First-principles data

HSE06 gives the (10-10) surface of Zn3SeTe2 [P63mc] (7.2 Å film) a calculated smallest direct gap of 2.416 eV.
MACE-MPA-0 (machine-learned potential) predicts that Ga-site Al in ZrAuGaSn [Pmmm] (site fraction 1/8) has a substitution energy of 0.0 eV.
PBEsol predicts that Bi-site Sb (5-fold site) in SrPd2Bi2 [P-1] (site fraction 1/12) has a substitution energy of -0.6 eV.
PET-MAD-S 1.6 (machine-learned potential) predicts that Cu-site Cd (site 4 of 5) in Pt3AgCu8 [Pmmm] (site fraction 1/32) has a substitution energy of 0.1 eV.
HSE06 predicts that Rh-site Cu in A15 Cr3Rh (site fraction 1/8) has a substitution energy of 0.5 eV.
WC gives a (10-10)-oriented surface of MgCu3Ga2 [P63/mmc] (film 10.8 angstroms in thickness) a calculated band gap of 0.0 eV.
HISS predicts that a (110)-oriented surface of SrAuAg [Pnma] (film 7.9 angstroms in thickness) has a density of states within about 0.2 eV of the Fermi level of 0.378 states/eV per atom.
BEEF-vdW predicts that PdPt2NiGe2 [P3m1] (remark: doubtful: it includes the strain energy of another functional's geometry) has an energy of formation of -0.3 eV/atom.
optB88-vdW gives a (101)-oriented surface of Hf2AgZn2 [P4/mbm] (film 10.2 angstroms in thickness) a calculated band gap of 0.0 eV.
r2SCAN gives Rb-site K in CsRbAuP [P21/m] (site fraction 1/8) a lattice constant a of 6.356 Å, a lattice constant b of 6.561 Å, a lattice constant c of 6.741 Å, a mean distance from the doped site to its 15 nearest neighbours of 3.884 Å and a change in volume per atom of -0.646 %.
BEEF-vdW gives Pd-site Ag (next to 12 Pd) in WPd4 [R-3m] (site fraction 1/28) a density of states within about 0.4 eV of the Fermi level of 1.062 states/eV per atom.
PBEsol gives O-site C in LaYSbO2 [I4mm] (site fraction 1/10) a substitution energy of 8.9 eV.